First-principles data

Al2Pt3Ti in No. 164 by r2SCAN => DOS at E_F with SOC 0.51 per eV per atom, cohesive energy with SOC 5.52 eV atom⁻¹
Ti4Nb5In2 in C2/m by r2SCAN => mean Bader charge on titanium atoms 0.85 e, mean Bader charge on niobium atoms -0.31 e, mean Bader charge on indium atoms -0.92 e
Fr2NaAlP2 in Ibam by r2SCAN+rVV10 => electron DOS effective mass 0.19 m0, conduction band effective density of states N_c at 300 K 2e+18 per cm³, gap to the next-higher conduction band 0.11 eV, effective mass (holes) 2.2 m0, DOS effective mass m*_DOS (holes) 3.5 m0, effective valence band density of states (300 K) 1.6e+20 per cm³
Pt2Rh3B2 in No. 12 by r2SCAN => boron electric field gradient (V_zz) 0.54 ×10²¹ V/m², quadrupole asymmetry parameter for boron 0.53, modulus of the boron nuclear quadrupole coupling e²Qq/h 0.529 MHz, highest pure quadrupole resonance frequency of boron 0.277 MHz
K3SbBr6 in No. 14 by r2SCAN+rVV10 => average volume per atom 34.6 A^3/atom
C15H14ClN in No. 9 by r2SCAN+rVV10 => average volume per atom 9.8 A^3/atom
Tl4LiI5 in No. 166 by HSE06 => calculated direct band gap 2.74 eV, calculated band gap including spin-orbit coupling 1.88 eV, calculated direct band gap with SOC 2.37 eV
Zn4AgSr2Si3 in No. 115 by r2SCAN (remark: metallic, and in good metals electrons carry most of the heat) => B/G 1.81, longitudinal sound velocity 4.78 km/s, shear wave velocity 2.70 km/s, mean acoustic wave velocity 3.00 km/s, Debye temperature θ_D 333 K, minimum lattice thermal conductivity κ_min 0.78 W m-1 K-1